First-principles data

gaseous ScEt3, name: triethylscandium by binary-encounter-Bethe (BEB) theory on Hartree-Fock orbitals with an ωB97M-V threshold (remark: not checked against measurements) -> total electron-impact ionization cross section at 8 eV 0.0236 Å², total electron-impact ionization cross section at 10 eV 0.998 Å², total electron-impact ionization cross section at 12 eV 2.14 Å², total electron-impact ionization cross section at 15 eV 4.23 Å², total electron-impact ionization cross section at 20 eV 8.87 Å², total electron-impact ionization cross section at 30 eV 15.5 Å²
gaseous Cr(CO)5(NH3), name: amminepentacarbonylchromium by binary-encounter-Bethe (BEB) theory on Hartree-Fock orbitals with an ωB97M-V threshold (remark: not checked against measurements; its ionization threshold is unsure) -> total electron-impact ionization cross section at 8 eV 0.171 Å², total electron-impact ionization cross section at 10 eV 0.829 Å², total electron-impact ionization cross section at 12 eV 1.48 Å², total electron-impact ionization cross section at 15 eV 2.31 Å², total electron-impact ionization cross section at 20 eV 4.90 Å², total electron-impact ionization cross section at 30 eV 11.0 Å²
gaseous LaCp2(SiH3), name: bis(cyclopentadienyl)(silyl)lanthanum by binary-encounter-Bethe (BEB) theory on G0W0 levels//ωB97X-D3(BJ) (remark: not checked against measurements) -> total electron-impact ionization cross section at 8 eV 0.232 Å², total electron-impact ionization cross section at 10 eV 2.02 Å², total electron-impact ionization cross section at 12 eV 4.63 Å², total electron-impact ionization cross section at 15 eV 9.42 Å², total electron-impact ionization cross section at 20 eV 17.2 Å², total electron-impact ionization cross section at 30 eV 27.7 Å²
gaseous Ir(PMe3), name: (trimethylphosphine)iridium by binary-encounter-Bethe (BEB) theory on G0W0 levels//ωB97X-D3(BJ) (remark: not checked against measurements) -> total electron-impact ionization cross section at 8 eV 0.739 Å², total electron-impact ionization cross section at 10 eV 2.70 Å², total electron-impact ionization cross section at 12 eV 4.51 Å², total electron-impact ionization cross section at 15 eV 7.51 Å², total electron-impact ionization cross section at 20 eV 12.7 Å², total electron-impact ionization cross section at 30 eV 19.2 Å²
gaseous AlMeI, name: iodo(methyl)aluminium by binary-encounter-Bethe (BEB) theory on G0W0 levels//ωB97X-D3(BJ) (remark: not checked against measurements) -> total electron-impact ionization cross section at 8 eV 0.0234 Å², total electron-impact ionization cross section at 10 eV 0.420 Å², total electron-impact ionization cross section at 12 eV 1.77 Å², total electron-impact ionization cross section at 15 eV 3.94 Å², total electron-impact ionization cross section at 20 eV 7.13 Å², total electron-impact ionization cross section at 30 eV 10.7 Å²
gaseous MoCpCl(CO), name: carbonylchloro(cyclopentadienyl)molybdenum by binary-encounter-Bethe (BEB) theory on Hartree-Fock orbitals with an ωB97M-V threshold (remark: not checked against measurements) -> total electron-impact ionization cross section at 8 eV 0.0894 Å², total electron-impact ionization cross section at 10 eV 0.535 Å², total electron-impact ionization cross section at 12 eV 1.49 Å²
gaseous Ga(SiH3), name: (silyl)gallium by binary-encounter-Bethe (BEB) theory on G0W0 levels//ωB97X-D3(BJ) (remark: not checked against measurements) -> total electron-impact ionization cross section at 8 eV 0.0971 Å², total electron-impact ionization cross section at 10 eV 0.801 Å², total electron-impact ionization cross section at 12 eV 1.42 Å², total electron-impact ionization cross section at 15 eV 3.06 Å², total electron-impact ionization cross section at 20 eV 5.34 Å², total electron-impact ionization cross section at 30 eV 7.85 Å²
gaseous Rh(allyl)(CO)3, name: (allyl)tricarbonylrhodium by binary-encounter-Bethe (BEB) theory on G0W0 levels//ωB97X-D3(BJ) (remark: not checked against measurements) -> total electron-impact ionization cross section at 8 eV 0.0134 Å², total electron-impact ionization cross section at 10 eV 0.563 Å², total electron-impact ionization cross section at 12 eV 1.69 Å², total electron-impact ionization cross section at 15 eV 3.60 Å², total electron-impact ionization cross section at 20 eV 8.10 Å², total electron-impact ionization cross section at 30 eV 15.3 Å²
gaseous LaEt2(NH2), name: amidodiethyllanthanum by binary-encounter-Bethe (BEB) theory on G0W0 levels//ωB97X-D3(BJ) (remark: not checked against measurements) -> total electron-impact ionization cross section at 8 eV 0.185 Å², total electron-impact ionization cross section at 10 eV 1.51 Å², total electron-impact ionization cross section at 12 eV 2.91 Å², total electron-impact ionization cross section at 15 eV 5.71 Å², total electron-impact ionization cross section at 20 eV 10.7 Å², total electron-impact ionization cross section at 30 eV 17.3 Å²
gaseous Ru(vtms)(CO)3, name: tricarbonyl(vinyltrimethylsilane)ruthenium by binary-encounter-Bethe (BEB) theory on G0W0 levels//ωB97X-D3(BJ) (remark: not checked against measurements) -> total electron-impact ionization cross section at 8 eV 0.0508 Å², total electron-impact ionization cross section at 10 eV 0.760 Å², total electron-impact ionization cross section at 12 eV 2.23 Å², total electron-impact ionization cross section at 15 eV 5.20 Å², total electron-impact ionization cross section at 20 eV 12.4 Å², total electron-impact ionization cross section at 30 eV 23.0 Å²
gaseous MgCl(NiPr2), name: chloro(diisopropylamido)magnesium by binary-encounter-Bethe (BEB) theory on G0W0 levels//ωB97X-D3(BJ) (remark: not checked against measurements) -> total electron-impact ionization cross section at 8 eV 0.0348 Å², total electron-impact ionization cross section at 10 eV 0.447 Å², total electron-impact ionization cross section at 12 eV 1.20 Å², total electron-impact ionization cross section at 15 eV 4.13 Å², total electron-impact ionization cross section at 20 eV 10.2 Å², total electron-impact ionization cross section at 30 eV 18.6 Å²
gaseous Mg(NHMe)(NEtMe), name: (ethylmethylamido)(methylamido)magnesium by binary-encounter-Bethe (BEB) theory on Hartree-Fock orbitals with an ωB97M-V threshold (remark: not checked against measurements) -> total electron-impact ionization cross section at 8 eV 0.148 Å², total electron-impact ionization cross section at 10 eV 0.835 Å², total electron-impact ionization cross section at 12 eV 1.64 Å², total electron-impact ionization cross section at 15 eV 3.37 Å², total electron-impact ionization cross section at 20 eV 7.40 Å², total electron-impact ionization cross section at 30 eV 13.2 Å²
gaseous W(PF3)2, name: bis(trifluorophosphine)tungsten by binary-encounter-Bethe (BEB) theory on G0W0 levels//ωB97X-D3(BJ) (remark: not checked against measurements) -> total electron-impact ionization cross section at 8 eV 0.0803 Å², total electron-impact ionization cross section at 10 eV 1.12 Å², total electron-impact ionization cross section at 12 eV 2.24 Å², total electron-impact ionization cross section at 15 eV 3.80 Å², total electron-impact ionization cross section at 20 eV 6.96 Å², total electron-impact ionization cross section at 30 eV 12.4 Å²
gaseous Fe(CO)3(NH3), name: amminetricarbonyliron by binary-encounter-Bethe (BEB) theory on G0W0 levels//ωB97X-D3(BJ) (remark: not checked against measurements) -> total electron-impact ionization cross section at 8 eV 0.223 Å², total electron-impact ionization cross section at 10 eV 0.897 Å², total electron-impact ionization cross section at 12 eV 1.54 Å², total electron-impact ionization cross section at 15 eV 2.53 Å², total electron-impact ionization cross section at 20 eV 5.59 Å², total electron-impact ionization cross section at 30 eV 10.6 Å²
gaseous InMe(OMe), name: methoxo(methyl)indium by binary-encounter-Bethe (BEB) theory on G0W0 levels//ωB97X-D3(BJ) (remark: not checked against measurements) -> total electron-impact ionization cross section at 8 eV 0.0443 Å², total electron-impact ionization cross section at 10 eV 0.382 Å², total electron-impact ionization cross section at 12 eV 1.10 Å², total electron-impact ionization cross section at 15 eV 2.40 Å², total electron-impact ionization cross section at 20 eV 5.14 Å², total electron-impact ionization cross section at 30 eV 8.96 Å²
gaseous GaMe(nBu), name: butyl(methyl)gallium by binary-encounter-Bethe (BEB) theory on G0W0 levels//ωB97X-D3(BJ) (remark: not checked against measurements) -> total electron-impact ionization cross section at 8 eV 0.219 Å², total electron-impact ionization cross section at 10 eV 0.673 Å², total electron-impact ionization cross section at 12 eV 1.29 Å², total electron-impact ionization cross section at 15 eV 3.34 Å², total electron-impact ionization cross section at 20 eV 7.61 Å², total electron-impact ionization cross section at 30 eV 13.6 Å²